DFT results

An O atom (bonded to 2 Si at 1.62 to 1.65 Å with an angle of 129°; 1.5 Å from the defect's centre; 1.9 Å into the amorphous SiO2 from the interface) at a regular Si-Si bond with added 2 H (charge 0; 1.2 Å into the amorphous SiO2 from the interface) in a stack of SiO2 layer on the (001) surface of silicon was studied in PBEsol ΔSCF on HSE06 geometries (remark: atoms' shifts narrowly missed their lab check; one small model of the interface), where its E_B(O 1s, with defect) − E_B(O 1s, same atom without defect) equals 0.01 eV, its ΔE_B^initial(O 1s) vs. the same atom without the defect equals -0.12 eV and its final-state contribution to the O 1s core-level shift relative to the same atom without the defect equals 0.13 eV. An O atom (bonded to 3 Al at 1.76 to 1.83 Å; 3.4 Å from the defect's centre; 4.1 Å into the amorphous Al2O3 from the interface) at an O vacancy with 2 N in place of 2 O beside it (charge 0; 0.7 Å into the amorphous Al2O3 from the interface) in a stack of amorphous Al2O3 on amorphous InGaZn4O7 was studied in r2SCAN ΔSCF on HSE06 geometries (remark: atoms' shifts narrowly missed their lab check; one small model of the interface; includes a wider rearrangement of the stack; atoms move off their sites), where its O 1s XPS peak shift toward higher binding energy from the average position inside the amorphous Al2O3 before the defect is introduced equals -0.40 eV. Within PBEsol ΔSCF on HSE06 geometries, an O atom (bonded to 2 Zr at 2.02 to 2.06 Å and 1 Hf at 2.20 Å; 2.0 Å from the defect's centre; 3.5 Å into the amorphous Hf0.5Zr0.5O2 from the interface) at an O vacancy (charge 0; 2.7 Å into the amorphous Hf0.5Zr0.5O2 from the interface) in a stack of a-Hf0.5Zr0.5O2-coated a-SiO2 (remark: atoms' shifts narrowly missed their lab check; one small model of the interface) is found to have an O 1s XPS peak shift toward higher binding energy from the average position inside the amorphous Hf0.5Zr0.5O2 before the defect is introduced of 0.21 eV, an O 1s core-level shift in the initial-state approximation, relative to the average for atoms inside the amorphous Hf0.5Zr0.5O2 in the absence of the defect of 0.30 eV and a final-state relaxation component of the oxygen 1s photoemission shift from the average line inside the amorphous Hf0.5Zr0.5O2 before the defect is introduced of -0.09 eV. Within PBEsol ΔSCF on r2SCAN geometries, Ag on Zr's site in monoclinic ZrO2 (space group P21/c) (charge +1, atom: O with 3 Zr at 2.07 to 2.14 Å, 2.8 Å from the defect) (remark: such values missed their lab check; metastable, as the same atoms form a lower defect; the ground state's spin is unsure) is found to have a ΔE_B(O 1s) relative to the same site in the perfect lattice of -0.46 eV and an O 1s BE shift referenced to the mean over O sites in the pristine host of -0.24 eV. An O atom (neighbours Ga at 1.81 Å (which has 4 O), Zn at 2.06 Å (5 O), In at 2.23 Å (6 O), In at 2.31 Å (6 O); 2.72 Å from the defect) at an O vacancy (charge +2; the missing O was bonded to 1 In, 2 Ga and 1 Zn; nearest metals Zn at 2.4 Å, Ga at 2.5 Å, In at 2.8 Å, Ga at 2.9 Å and Ga at 3.5 Å) in non-crystalline In–Ga–Zn oxide with [In]:[Ga]:[Zn] = 3:2:1 was studied in HSE06 ΔSCF on r2SCAN geometries (remark: not checked against measurements; a learned potential made the glass; without the cell's charged background, about 0.2 eV higher per unit of positive charge), where its O 1s XPS binding energy shift vs. the mean over O atoms in the defect-free film equals 0.68 eV. An O atom (neighbours Zn at 2.12 Å (which has 5 O), In at 2.13 Å (6 O), In at 2.14 Å (6 O), In at 2.26 Å (4 O); 3.0 Å from the defect) at an O vacancy holding one H (charge -1; as H on metal; the missing O was bonded to 4 In; nearest metals In at 2.0 Å, In at 2.4 Å, Zn at 2.6 Å, In at 2.8 Å and In at 2.8 Å) in non-crystalline In–Ga–Zn oxide with [In]:[Ga]:[Zn] = 10:1:1 was studied in HSE06 ΔSCF on r2SCAN geometries (remark: not checked against measurements; a learned potential made the glass; it may ionize in a larger cell; metals trap two of the electrons, and in HSE06 such forms are almost never as stable as charge +1; includes a lasting rearrangement of the glass; without the cell's charged background, about 0.2 eV higher per unit of positive charge), where its O 1s XPS binding energy shift vs. the mean over O atoms in the defect-free film equals 0.08 eV. Within HSE06 ΔSCF, an O atom (bonded to 2 Si at 1.60 Å with an angle of 158°; 4.2 Å from the defect's centre; 3.0 Å into the amorphous SiO2 from the SiO2/HfO2 interface nearest the channel's upper face) at a Si dangling bond (backed by two Si and one Ge) with added F (charge 0; 0.2 Å into the amorphous SiO2 from the Si0.5Ge0.5/SiO2 interface at the channel's upper face) in a stack of HfO2/SiO2 on (001) Si0.5Ge0.5 coherently strained to silicon (remark: atoms' shifts narrowly missed their lab check; one small model of the interface; the alloy is an ordered stand-in) is found to have an E_B(O 1s, with defect) − E_B(O 1s, same atom without defect) of -0.05 eV. Pt on Hf's site in HfZrO4 (space group Pc) (polar orthorhombic phase, Hf and Zr in alternate (001) planes, charge -4, atom: O with 1 Pt at 2.03 Å, 2 Zr at 2.06 to 2.57 Å, 1 Hf at 2.10 Å and 2 O at 2.52 to 2.53 Å, 2.0 Å from the defect) was studied in PBEsol ΔSCF on r2SCAN geometries (remark: such values missed their lab check), where its ΔE_B(O 1s) relative to the same site in the perfect lattice equals -0.31 eV and its O 1s BE shift referenced to the mean over O sites in the pristine host equals -0.53 eV. Within HSE06 ΔSCF on r2SCAN geometries, an O atom (of a hydroxyl; neighbours Ga at 1.91 Å (which has 4 O), Ga at 1.94 Å (5 O); H at 0.997 Å; 1.0 Å from the defect) at interstitial H (charge +1; as a hydroxyl; nearest metals Ga at 2.4 Å, Ga at 2.5 Å, Ga at 2.5 Å, Zn at 2.6 Å and In at 3.1 Å) in amorphous In-Ga-Zn oxide (In:Ga:Zn = 1:3:2) (remark: a learned potential made the glass; without the cell's charged background, about 0.2 eV higher per unit of positive charge) is found to have an O 1s XPS binding energy shift vs. the mean over O atoms in the defect-free film of 2.01 eV. Within r2SCAN ΔSCF, an O atom (of a hydroxyl; neighbours Ga at 1.94 Å (which has 5 O), In at 2.29 Å (6 O), In at 2.62 Å (6 O); H at 0.972 Å; 0.97 Å from the defect) at interstitial H (charge +1; as a hydroxyl; nearest metals Ga at 2.5 Å, In at 2.7 Å, Ga at 2.9 Å, In at 3.1 Å and Zn at 3.1 Å) in a-InGaZnO4 cooled at a rate of 3 × 10¹² K/s (remark: a learned potential made the glass; without the cell's charged background, about 0.2 eV higher per unit of positive charge) is found to have an O 1s XPS binding energy shift vs. the mean over O atoms in the defect-free film of 1.38 eV. An O atom (in a molecule with no bond to the surface; bonded to H and C; donating an H bond to O) of intact adsorbed EtCOOH on α-cristobalite SiO2(101) with OSiMe3 and OH coverages of 2.4 and 2.4 nm⁻² (adsorption density 0.61 nm⁻²) was studied in PBEsol ΔSCF on r2SCAN+rVV10 geometries (remark: not checked against measurements; one of several forms of this termination; at best metastable, as a reacted form is lower), where its core-level O 1s binding-energy shift (relative to O bonded to H and C in gaseous EtCOOH) equals -1.64 eV. An O atom (bonded to 1 Si at 1.62 Å and 1 Hf at 1.95 Å with an angle of 144°; 4.9 Å from the defect's centre; 2.0 Å into the amorphous SiO2 from the SiO2/HfO2 interface nearest the channel's upper face) at an O vacancy (charge 0; 0.6 Å into the amorphous SiO2 from the SiO2/HfO2 interface nearest the channel's upper face) in a stack of HfO2/SiO2 bilayer on (110) silicon was studied in PBEsol ΔSCF on HSE06 geometries (remark: atoms' shifts narrowly missed their lab check; one small model of the interface), where its O 1s core-level shift relative to the mean binding energy inside the defect-free amorphous SiO2 on the channel's upper face equals -1.06 eV, its O 1s initial-state shift relative to the mean line in the amorphous SiO2 atop the channel, without the defect equals -0.43 eV and its final-state (screening) part of the O 1s shift relative to the mean line inside the amorphous SiO2 on the channel's upper face without the defect equals -0.63 eV.